Calculations on brannerite-type MgV2O6 in C2/m with r2SCAN+U+rVV10 yield a shear modulus of 54 GPa and a Young's modulus of 136 GPa.